Pm-3m MgAg(110) on Cmc21 Ag2GeS3(100) by r2SCAN+rVV10 with HSE06 band edges (remark: this method failed a lab check: a barrier's change between two metals on one substrate) -> Φ<sub>Bn</sub> 0.22 eV, Φ<sub>Bp</sub> 1.40 eV
P63/mmc MoSe2(0001) on P-4m2 Si3Ge(110) [diamond structure (100)] by r2SCAN+rVV10 with HSE06 band edges -> valence band offset of the film with respect to the substrate -0.33 eV, conduction band offset of the film with respect to the substrate 0.24 eV
film of Fe<sub>3</sub>Al<sub>2</sub>Si<sub>4</sub>(001) on Ba<sub>2</sub>PbO<sub>4</sub>(112) by r2SCAN+rVV10 -> shortest film–substrate distance 1.61 Å, interface dipole potential 1.15 eV
Ag(001) on SnO2-ended BaSnO3(001) (cubic perovskite structure) by r2SCAN+rVV10 with HSE06 band edges -> Φ<sub>Bn</sub> 0.17 eV